First-principles data

| Formula | Space group | System | Functional | Remark | Result |
|---|---|---|---|---|---|
| α-cristobalite SiO2(101) with 4.9 single silanols per nm² | - | band of the Si-O stretch of OH bonded to Si (one mode per cell) at the reacting site after the step O-H* + Ru(EtCp)(dmpd) → O-Ru(EtCp)* + Hdmpd (dmpd = 2,4-dimethylpentadienyl), 1.6 nm² cell | DFT-PBEsol | such values missed their lab check in r2SCAN+rVV10; the product may have lower forms | harmonic wavenumber 903 cm-1 |
| Re | P6₃/mmc, No. 194 | freestanding 0.46-nm-diameter nanowire oriented along the [0001] direction, 5 atoms per repeat | DFT (r2SCAN) | - | share of the bulk's bonds lost in the ideal cut (bonds of up to 3.29 Å) 60 %; share of undercoordinated atoms in the ideal cut 100 % |
| gaseous V(NtBu)I3⁺ | - | doublet, cation of: (tert-butylimido)triiodovanadium | ωB97X-D3(BJ) | - | V-N distance 1.564 Å; shortest V-I distance (center to ligand) 2.432 Å; longest V-I distance (center to ligand) 2.535 Å; smallest I-V-I angle 79 degrees; largest I-V-I angle 125 degrees; I-V-N angle 108 degrees |
| gaseous Cr(CO)4(PMe3) | - | name: tetracarbonyl(trimethylphosphine)chromium | binary-encounter-Bethe (BEB) theory on G0W0 levels//ωB97X-D3(BJ) | not checked against measurements | electron-impact ionization rate coefficient (Maxwellian electrons, kT = 2 eV) 1.3e-15 m³/s; electron-impact ionization rate coefficient (Maxwellian electrons, kT = 3 eV) 7.4e-15 m³/s; electron-impact ionization rate coefficient (Maxwellian electrons, kT = 5 eV) 4e-14 m³/s; electron-impact ionization rate coefficient (Maxwellian electrons, kT = 10 eV) 2e-13 m³/s |
| free-standing 6-cation-layer (0001) slab of hexagonal P-3m1 La₂O₃ | - | indexed on a 3.9 × 3.9 × 6.1 Å cell, 2×2 cell, bare, doped with 2 N for O and 1 O vacancy per 53 Å² cell, dopants in the outermost cation layer | r²SCAN on r²SCAN+rVV10 geometries | not checked against measurements | solution energy (taking up NH3 and giving off H2O) 3.685 eV per N; change on doping in the vacuum-level step (face near the dopants minus far face) -0.28 eV |
| bare C54-TiSi2(001) | - | N atom (in C3H8N; bonded to 2 C, and to Ti of the surface) of reacted Ti(NEtMe)4 (split into C9H24N3Ti (on Si and Ti) and C3H8N (on Ti)), coverage 0.64 per nm² | r²SCAN on r²SCAN+rVV10 geometries | the thin slab distorts; the surface is metastable, as it has a lower form; other products may be lower | Bader charge of N (ground state) -1.24 e; Bader charge of N (with the core hole, counting its charge) -1.19 e; adsorbate's gain of Bader electrons with the core hole (which overstates the charge transfer) 0.63 |
| pristine Al(111) | - | N atom (in C6H14N; bonded to 2 C, and to Al of the surface) of the adsorbed product of the step SiH3(NiPr2) → SiH3* + NiPr2*, coverage 0.91 per nm² | r²SCAN ΔSCF on r²SCAN+rVV10 geometries | its lab check passed, but had no case like this; the product may have lower forms | core-level N 1s binding energy (from the Fermi level, calibrated to one measured line) 397.02 eV |
| Cu | Fm-3m, No. 225 | ordered alloy formed by replacing 1 out of every 16 Cu atoms with Bi, neutral Cu15Bi cell of symmetry Im-3m, in tension along [110], other stresses relaxed | DFT (r2SCAN) | - | strain energy (at 8.1% tensile strain) 15.5 meV/atom; strain energy (at 8.8% tensile strain) 17.1 meV/atom; strain energy (at 10% tensile strain) 19.7 meV/atom |
| gaseous Sn(SMe)4 | - | name: tetrakis(methanethiolato)tin | binary-encounter-Bethe (BEB) theory on G0W0 levels//ωB97X-D3(BJ) | this method missed its lab check | peak total electron-impact ionization cross section 33.3 Å² |
| the aqueous oxidation of the Si-Ge bond of SiH2-Ge on an edge of a ten-atom cage cut from silicon and capped with H, as on a (100) face, with Si elsewhere (a cluster model of SiGe) by HO2⁻ | - | 3 further explicit waters, etchant at 1 mol/L, multistep oxidation | ωB97M-V/SMD//B3LYP-D4 | this method missed its lab check | Gibbs energy of the reactant complex relative to the separated reactants (25 °C) 17.4 kJ/mol; Gibbs energy of the first transition state relative to the separated reactants (Si-O forms, 25 °C) 33.8 kJ/mol; Gibbs energy of the intermediate relative to the separated reactants (adduct, 25 °C) 5.0 kJ/mol; Gibbs energy of the second transition state relative to the separated reactants (Ge-O forms, Si-Ge breaks and O-O breaks, 25 °C) 45.8 kJ/mol; Gibbs energy of the product complex relative to the separated reactants (25 °C) -382.8 kJ/mol |
| amorphous oxide of In and Zn in the atomic ratio 1:2 | - | In atom (with a share of the trapped electrons; neighbours O at 2.14, 2.20, 2.22, 2.30 and 2.53 Å; nearest metal In at 2.93 Å; 2.17 Å from the defect) at an O vacancy holding one H (charge -1; as H on metal; the missing O was bonded to 2 In and 2 Zn; nearest metals In at 1.9 Å, Zn at 2.1 Å, Zn at 2.1 Å, In at 2.2 Å and Zn at 3.5 Å) | HSE06 ΔSCF on r²SCAN geometries | not checked against measurements; a learned potential made the glass; it may ionize in a larger cell; metals trap two of the electrons, and in HSE06 such forms are almost never as stable as charge +1; without the cell's charged background, about 0.2 eV higher per unit of positive charge | core-level In 3d binding-energy shift (relative to its element's mean in the defect-free film) -0.88 eV |
| Pd_Ru defect 0.7 Å below the Ru(10-10) surface | - | - | rev-vdW-DF2 | - | height of Pd above the clean surface's top atoms -0.56 Å; displacement of Pd from the lattice site 0.13 Å; distance from Pd to the nearest Ru 2.66 Å; Bader charge of Pd -0.29 e; largest displacement of a host atom 0.07 Å |
| reaction Rh(EtCp)(cod)* → Rh(cyclo[C(CHCH3)CHCHCHCH])(cod)* + H* on Rh(111) precovered with 7.6 O per nm² | - | 1.57 nm² cell, cod: 1,5-cyclooctadiene | harmonic transition-state theory on r²SCAN+rVV10//rev-vdW-DF2 | the same calculation in rev-vdW-DF2 missed its lab check on clean surfaces' barriers; the layer has a lower arrangement that the search missed; the layer rearranges into a higher form than its reference, and a lower one may exist; the search may have missed a lower arrangement of the layer; any barrier to entering the layer is left out; the slab's lower magnetic state isn't used; may be too fast, as any rise to the separated fragments isn't counted | log10 of the reaction probability per collision from the gas (300 °C, if the layer doesn't block it) 0.0 |
| oxygen vacancy with an added sulfur atom near the interface of orthorhombic Hf₀.₅Zr₀.₅O₂(100) deposited on amorphous SiO₂ | - | 0.3 Å into the orthorhombic Hf0.5Zr0.5O2 from interface 1 | HISS | one site in one model; not checked against measurements | binding energy (positive if bound) relative to a free S atom (charge +2 before and after) 1.19 eV; binding energy (positive if bound) relative to a free S atom (charge +1 before and after) 2.94 eV; binding energy (positive if bound) relative to a free S atom (charge 0 before and after) 3.91 eV; binding energy (positive if bound) relative to a free S atom (charge -1 before and after) 3.61 eV; binding energy (positive if bound) relative to a free S atom (Fermi level at mid-gap of orthorhombic Hf0.5Zr0.5O2) 1.27 eV; binding energy (positive if bound) relative to a free S atom (Fermi level at the CBM of orthorhombic Hf0.5Zr0.5O2) 2.96 eV |
| RuSi | Pm-3m | in compression along [111], other stresses relaxed | DFT (r2SCAN) | - | transverse strain (perpendicular to the load and to [1-10], at 0.8% compressive strain) 0.3 %; transverse strain (perpendicular to the load and to [1-10], at 2% compressive strain) 0.8 %; transverse strain (perpendicular to the load and to [1-10], at 4% compressive strain) 1.6 %; transverse strain (perpendicular to the load and to [1-10], at 6% compressive strain) 2.3 %; transverse strain (perpendicular to the load and to [1-10], at 8% compressive strain) 3.0 %; transverse strain (perpendicular to the load and to [1-10], at 10% compressive strain) 3.7 % |
| alpha-Al2O3 | R-3c | Ca on Al's site next to Mg on Al's site, in its lowest form at each charge | hybrid DFT (HSE06) | the pair may not be bound; not checked against measurements | change in formation energy at a hydrostatic volume change of -1.5% (charge -2, Fermi level at the valence band top) 427 meV; change in formation energy at a hydrostatic volume change of +1.5% (charge -2, Fermi level at the valence band top) -422 meV; change in formation energy at -2% biaxial strain in the (001) plane (charge -2, Fermi level at the valence band top) 961 meV; change in formation energy at +2% biaxial strain in the (001) plane (charge -2, Fermi level at the valence band top) -1381 meV; change in formation energy at -1% strain under uniaxial stress along [100] in the most favourable orientation (charge -2, Fermi level at the valence band top) 151 meV; change in formation energy at +1% strain under uniaxial stress along [100] in the most favourable orientation (charge -2, Fermi level at the valence band top) -260 meV |